{"formula": "KYHfTiO₆", "sg": "P2₁/c, #14", "xc": "a learned potential, on slabs that it relaxed and DFT didn't", "Wulff-averaged surface energy from slabs optimized by a machine learning interatomic potential without DFT relaxation [J/m^2]": 0.54, "surface area share of the dominant form in the equilibrium morphology (slabs relaxed by ML potential, not DFT) [%]": 72, "equilibrium crystal shape (ECS) flatness (slabs relaxed by ML potential, not DFT)": 4.46, "elongation of the Wulff construction from slabs optimized with a machine learning interatomic potential but not with DFT": 1.15, "Wulff shape sphericity (MLIP-relaxed slabs, no DFT relaxation)": 0.62}
{"formula": "chalcopyrite BeSiSb₂(213)", "xc": "r²SCAN+rVV10", "remark": "may be polar", "surface energy γ [J/m^2]": 1.07}
{"formula": "YV3O6", "sg": "C2/m", "xc": "DFT-r2SCAN", "D_calc [g/cm³]": 4.75, "decomposition energy ΔEd (compound minus competing phases) [meV/atom]": 52, "crystal binding energy relative to isolated atoms [eV/atom]": 6.44}
{"formula": "Ca₇Mn₈Si₁₇O₄₈", "sg": "P1, #1", "xc": "r²SCAN+U", "cell volume per atom [Å3/atom]": 11.7}
{"formula": "Cs3AsO", "sg": "Cm", "xc": "DFT-HSE06", "computed bandgap energy [eV]": 1.11}
{"formula": "FeAlV₂O₈ (iron aluminum vanadium oxide)", "sg": "C2/m, #12", "xc": "r²SCAN+U", "largest local moment [Bohr magnetons]": 4.01, "volume magnetization μ0M [T]": 0.00, "ferromagnetic stabilization energy relative to the lowest competing magnetic order [meV per magnetic atom]": -6}
{"formula": "KB₃SeO₇(100)", "sg": "P2₁/c, #14", "xc": "DFT-r2SCAN", "remark": "perhaps lowered by a distortion", "surface energy γ [J/m^2]": 0.41}
{"formula": "K-Co-Ga compound KCo₄Ga₅", "sg": "P4/nmm, #129", "xc": "r²SCAN+rVV10", "formation enthalpy [eV/atom]": -0.11}